First-principles data

With vdW-DF2, we obtain for Co4NiPtAl6 (space group C2/m) (remark: doubtful: it includes the strain energy of another functional's geometry) an energy of mixing from Co2PtAl3 and Co2NiAl3 in the Cmmm structure of -5.565 meV/atom. With HSE, we obtain for Cd5Zn3Se8 (space group P3m1) a calculated widest gap near the Fermi level of 1.635 eV and a calculated gap between filled and empty levels of 1.635 eV. Calculations on the Al_Mg× defect in Mg3Al2Se6 (space group R3) (supercell size: 33 atoms) with r²SCAN yield a net spin moment of the cell of 1 μB and a largest spin moment on one atom of 0.175 μB. Calculations on an InAlBi2(110) slab (space group I-42d) (thickness t = 7.0 Å) with r²SCAN yield an ionization energy of 4.51 eV. With r²SCAN, we obtain for a Ru2CuO6(100) slab (space group P4_2/mnm) (thickness t = 9.0 Å) a density of states within about 0.2 eV of the Fermi level of 0.538 states/eV per atom. Calculations on Sc5SiSeS4 (space group C2/m) with GGA-PBEsol yield a formation energy of -1.74 eV per atom. With LAK, we obtain for Ge3Sn2Pb3 (space group Fmm2) (remark: doubtful: it includes the strain energy of another functional's geometry) a formation energy of 0.18 eV per atom. With HSE, we obtain for a neutral Ga vacancy in CaRh3Ga2 (space group P6/mmm) (36-atom cell) a density of states within about 0.4 eV of the Fermi level of 0.412 states/eV per atom. With GGA-PBEsol, we obtain for Ta2CrS5Se (space group Cm) a magnetic moment of 0.22 μB per atom. With r2SCAN+D3(BJ), we obtain for the I_Te defect (next to 2 Mo and 1 W) in WMo3Se5Te3 (space group P1) (site fraction 1/6) a lattice constant a of 3.381 Å, a lattice constant b of 5.850 Å, a lattice constant c of 13.93 Å, a mean distance from the doped site to its 3 nearest neighbours of 2.753 Å and a change in volume per atom of -0.058 %. With HSE12s, we obtain for a V2MoB4(100) slab (space group Immm) (thickness t = 7.5 Å) a density of states within about 0.2 eV of the Fermi level of 0.337 states/eV per atom. With r2SCAN+SOC, we obtain for a HfV2P(100) slab (space group Cmcm) (thickness t = 5.0 Å) a work function of 3.58 eV. Calculations on the Pd_Se× defect in a sheet of PdSeO3 (supercell size: 40 atoms) with MS-PBEl (remark: doubtful) yield an electron affinity of 4.44 eV. With HSE, we obtain for an YNiGe3(100) slab (space group Cmmm) (thickness t = 4.0 Å) (remark: doubtful: it includes the strain energy of another functional's geometry) a surface energy of 1.25 J/m². Calculations on CsNaPbF6 (space group P312) with HSE yield a calculated widest gap near the Fermi level of 5.910 eV and a calculated gap between filled and empty levels of 5.910 eV. Calculations on the (010) surface of CoAu5In4 (space group Cm) (4.4 Å film) with GGA-PBEsol yield a calculated band gap of 0.00 eV.